Simulation summary

According to MACE-MPA-0 (machine-learned potential), Sr₂TiSnO₆ [P4/mmm, tetragonal] has a G_Hill of 94.28 GPa, a Young's modulus (Voigt–Reuss–Hill average) of 235.1 GPa, an elastic modulus C11 of 286.2 GPa, an elastic modulus C12 of 86.16 GPa, an elastic modulus C13 of 87.34 GPa and an elastic modulus C33 of 300.6 GPa.

At the PET-OMAD-S (machine-learned potential) level, an ultrathin sheet of Sb₂Te₂Se (strained +1% along both in-plane axes) shows an E(ε) − E(0) of 0.748 meV atom⁻¹ and an average in-plane stress (tensile positive) of 0.290 N/m.

At the GW (G0W0@PBEsol) level, SnSiC2 [R3m] shows a calculated band gap Eg of 1.6 eV.

At the LDA level, ordered Si₀.₅Sn₀.₅ [P6₃mc, hexagonal] (remark: doubtful: the gap is so narrow that the bands may be crossed or inverted) shows a calculated direct band gap of 0.058 eV.

At the PET-OMat-S+D3(BJ) (machine-learned potential) level, willemite-II silicon nitride (+0.75% axial strain in the [111] direction) shows an E(ε) − E(0) of 0.864 meV atom⁻¹ and a longitudinal stress in uniaxial tension (+) or compression (−) of 3.830 GPa.

According to PBEsol, In2GaAsSb2 [C2] (C2 order with 56% unlike pairs) has a volumetric mass density of 6.962 g/cm³, a mean nearest-neighbour distance of 2.788 Å, a cell parameter a of 7.387 Å, a cell parameter along the b axis of 12.23 Å, a length of lattice vector c of 6.954 Å and a β (conventional cell) of 110.3 deg.

According to EAM (force field), TiMoCo4 [F-43m] has a G_Hill of 68.24 GPa, a Young's modulus (Voigt–Reuss–Hill average) of 180.0 GPa, an elastic modulus C11 of 236.6 GPa, an elastic modulus C12 of 130.4 GPa, an elastic modulus C44 of 80.70 GPa and a Voigt-Reuss-Hill Poisson ratio ν_VRH of 0.319.

According to MACE-MPA-0 (machine-learned potential), germanium telluride (GeTe) [P6₃mc, hexagonal] (remark: doubtful: it includes the strain energy of another functional's geometry) has a relative energy (rocksalt phase = 0) of 122.5 meV atom⁻¹.

According to r2SCAN, Cd₂ZnSSe₂ [Cm, monoclinic] ((100) in-plane biaxial strain of -2%) has a largest S–ligand distance in the first coordination shell of 2.549 Å and a strain perpendicular to the (100) plane of 2.309 %.

At the MACE-MPA-0 (machine-learned potential) level, In₂AlNSb₂ [I-4m2, tetragonal] ((001) in-plane biaxial strain of -1%) shows a cell volume per atom of 26 Å³ per atom.

At the PBE level, AuInTe2 [I4/mcm] shows a volumetric mass density of 8.679 g/cm³, a mean nearest-neighbour distance of 3.005 Å, a cell parameter a of 7.648 Å, a length of lattice vector c of 7.418 Å and a mean distance d_avg of the 4 nearest atoms from the In site of 2.902 Å.

At the SCAN level, β-tin silicon shows a mean density of states in a window of roughly ±0.2 eV centred on EF of 0.336 states/eV per atom and an average Fermi velocity of 13.19 10⁵ m/s.

At the PBE level, PtCoNi₂Si₈ [P4mm, tetragonal] shows a mean density of states in a window of roughly ±0.4 eV centred on EF of 0.218 states/eV per atom.

At the PET-OMat-S (machine-learned potential) level, β-germanium nitride [P6₃/m, hexagonal] shows a lowest q = 0 optical phonon frequency ν_opt (minus sign if imaginary) of 112.2 cm^-1.

At the RPBE level, Al4PAs3 [Pmm2] (+2.25% biaxial strain in the (001) plane) shows an electron effective mass of 0.34 m_e.

According to PBEsol, ordered In₀.₅Ga₀.₅P [P3m1, trigonal] (shear strain of +1.5% between the [11-20] and [1-100] directions) has an E(ε) − E(0) of 0.620 meV atom⁻¹ and a τ of 0.590 GPa.

According to LDA, ordered Hf₀.₅Zr₀.₅Se₂ [Pc, monoclinic] has a calculated band gap Eg of 0.2 eV.

At the PBEsol level, PbNbO₃ [Pm-3m, cubic] (with the lattice vectors of CaNbO₃) shows a mean density of states in a window of roughly ±0.2 eV centred on EF of 0.361 states/eV per atom.

At the Tersoff (force field) level, ordered Si₀.₃₇₅Ge₀.₆₂₅ [Pmm2, orthorhombic] (+1.5% (100) biaxial strain, out-of-plane dimension fixed) shows a lowest q = 0 optical phonon frequency ν_opt (minus sign if imaginary) of 116.3 cm^-1.

According to rev-vdW-DF2, NiAuSn₆Bi₂ [C2, monoclinic] (-2.25% (010) biaxial strain, out-of-plane dimension fixed) has a mean density of states in a window of roughly ±0.2 eV centred on EF of 0.424 states/eV per atom.

According to LDA, VTi₃Si₄ [Pmmm, orthorhombic] has a mean density of states in a window of roughly ±0.2 eV centred on EF of 0.630 states/eV per atom.

At the PET-OMat-S (machine-learned potential) level, Sn₂CO₆ [C222, orthorhombic] (under an applied pressure of 3 GPa) shows a cell volume per atom of 16 Å³ per atom.

At the r2SCAN level, NiZn₂V₆O₁₈ [P-1, triclinic] shows a largest single-site spin moment (m_max) of 1.630 Bohr magnetons.

According to PBEsol, ErSi2 [P6/mmm] (+2% uniaxial strain along [0001], other dimensions held) has a longitudinal stress in uniaxial tension (+) or compression (−) of 1.879 GPa.